Simulation summary

first transition state in the aqueous cleavage of the Si-O bond of SiF3-OSi(OH)3 (a cluster model of SiO2) by acid hydrolysis with H3O⁺, 3 further explicit waters, etchant at 1 mol/L, associative path; at this point: Si-O forms by B3LYP-D4/C-PCM → Si-O distance (bond to the leaving group) 1.603 Å, magnitude of the imaginary frequency 141 cm-1, Si-O distance (forming bond) 2.267 Å, angle between the forming bond and the bond to the leaving group 82 degrees
TS3 for Si–O bond cleavage in Si(OH)3-OSiH3 (SiO2 cluster model) by aqueous HF2⁻, 2 further explicit waters, etchant at 1 mol/L, associative path; at this point: Si-O breaks by B3LYP-D4/C-PCM → Si-O distance (bond to the leaving group) 2.164 Å, magnitude of the imaginary frequency 101 cm-1
fourth transition state in the aqueous cleavage of the Si-O bond of Si(OH)3-OSn(OH)3 (a cluster model of a silicate of Sn) by HF2⁻, 3 further explicit waters, etchant at 1 mol/L, associative path; at this point: Si-O breaks and H transfer by B3LYP-D4/C-PCM → Si-O distance (bond to the leaving group) 2.375 Å, magnitude of the imaginary frequency 33 cm-1
the second transition state in the aqueous cleavage of the Si-O bond of Si(OSiH3)F2-OSiH3 (a cluster model of SiO2) by HF, 6 further explicit waters, etchant at 1 mol/L, associative path; at this point: Si-O forms by B3LYP-D4/C-PCM → Si-O distance (bond to the leaving group) 1.717 Å, magnitude of the imaginary frequency 50 cm-1, Si-O distance (forming bond) 3.084 Å, angle between the forming bond and the bond to the leaving group 77 degrees
the fourth transition state in the aqueous cleavage of the Si-O bond of Si(OH)F2-OSi(OH)3 (a cluster model of SiO2) by acid hydrolysis with H3O⁺, 3 further explicit waters, etchant at 1 mol/L, associative path; at this point: Si-O breaks by B3LYP-D4/C-PCM → Si-O distance (bond to the leaving group) 2.212 Å, magnitude of the imaginary frequency 133 cm-1
Si(CH3)3(OCH3)···Si(OH)(NH2)3 pre-reactive complex leading to Si(CH3)3(OSi(NH2)3) + CH3OH in the gas phase, singlet; second reactant: a molecular model of a silanol on nitride; surface modeled: silicon nitride by ωB97X-D3(BJ) → Si-O distance (bond that the reaction breaks) 1.67 Å, Si-O Mayer bond order (bond that the reaction breaks) 1.01, H-O distance (bond that the reaction breaks) 0.97 Å, H-O Mayer bond order (bond that the reaction breaks) 0.92, Si-O distance (bond that the reaction forms) 3.97 Å, Si-O Mayer bond order (bond that the reaction forms) 0.00
TS2 (Si–O hydrolysis by H2O, SiO2 model cluster Si(OH)3-OSiH3, aqueous phase), 3 further explicit waters, in pure water, associative path; at this point: 2 H transfers by B3LYP-D4/C-PCM → Si-O distance (bond to the leaving group) 1.754 Å, magnitude of the imaginary frequency 648 cm-1
transition state for Si(CH3)3(OCH3) + Si(OH)2(OSiH3)2 → Si(CH3)3(OSi(OH)(OSiH3)2) + CH3OH in the gas phase, singlet path; second reactant: a molecular model of a geminal silanol; surface modeled: silica by ωB97X-D3(BJ) → Si-O distance (breaking bond) 1.88 Å, Si-O Mayer bond order (breaking bond) 0.67, H-O distance (breaking bond) 1.45 Å, H-O Mayer bond order (breaking bond) 0.19, Si-O distance (forming bond) 2.07 Å, Si-O Mayer bond order (forming bond) 0.49
second transition state in the aqueous cleavage of the Si-O bond of Si(OSi(OH)3)2F-OSi(OH)3 (a cluster model of SiO2) by HF, 3 further explicit waters, etchant at 1 mol/L, associative path; at this point: H transfer by B3LYP-D4/C-PCM → Si-O distance (bond to the leaving group) 1.890 Å, magnitude of the imaginary frequency 514 cm-1
the intermediate in the aqueous cleavage of the Si-O bond of Si(OH)3-OSi(OH)3 (a cluster model of SiO2) by H3PO4 with H3O⁺, 3 further explicit waters, etchant at 1 mol/L, its parts already together, associative path; at this point: adduct by B3LYP-D4/C-PCM → Si-O distance (bond to the leaving group) 1.635 Å
the first intermediate in the aqueous cleavage of the Si-O bond of Si(OH)3-OSiH3 (a cluster model of SiO2) by HF2⁻, 2 further explicit waters, etchant at 1 mol/L, associative path; at this point: adduct by B3LYP-D4/C-PCM → Si-O distance (bond to the leaving group) 1.673 Å, Si-F distance (new bond) 1.761 Å, angle between the new bond and the bond to the leaving group 90 degrees
the intermediate in the aqueous cleavage of the Si-O bond of Si(OH)2F-OSiH3 (a cluster model of SiO2) by HO2⁻ (keeping its O-O bond), 3 further explicit waters, etchant at 1 mol/L, associative path; at this point: adduct by B3LYP-D4/C-PCM → Si-O distance (bond to the leaving group) 1.669 Å
first transition state in the aqueous cleavage of the Si-O bond of Si(CH3)2-O in the ring Si(CH3)2O(SiH2O)2 (a cluster model of a low-k organosilicate) by HF, 3 further explicit waters, etchant at 1 mol/L, associative path; at this point: Si-F forms and 2 H transfers by B3LYP-D4/C-PCM → Si-O distance (bond to the leaving group) 1.840 Å, magnitude of the imaginary frequency 545 cm-1, Si-F distance (forming bond) 1.888 Å, angle between the forming bond and the bond to the leaving group 173 degrees
the second transition state in the aqueous cleavage of the Si-O bond of Si(OH)3-OSn(OH)3 (a cluster model of a silicate of Sn) by HF with H3O⁺, 3 further explicit waters, etchant at 1 mol/L, its parts already together, associative path; at this point: 2 H transfers by B3LYP-D4/C-PCM → Si-O distance (bond to the leaving group) 1.728 Å, magnitude of the imaginary frequency 469 cm-1
fourth transition state in the aqueous cleavage of the Si-O bond of Si(OSiH3)(OH)2-OSiH3 (a cluster model of SiO2) by HF with H3O⁺, 3 further explicit waters, etchant at 1 mol/L, its parts already together, associative path; at this point: Si-O breaks by B3LYP-D4/C-PCM → Si-O distance (bond to the leaving group) 2.212 Å, magnitude of the imaginary frequency 118 cm-1
first transition state in the aqueous cleavage of the Si-O bond of Si(OSiH3)3-OH (a cluster model of SiO2) by H2O2 (keeping its O-O bond), 3 further explicit waters, etchant at 1 mol/L, associative path; at this point: Si-O forms and 3 H transfers by B3LYP-D4/C-PCM → Si-O distance (bond to the leaving group) 1.680 Å, magnitude of the imaginary frequency 557 cm-1, Si-O distance (forming bond) 1.851 Å, angle between the forming bond and the bond to the leaving group 90 degrees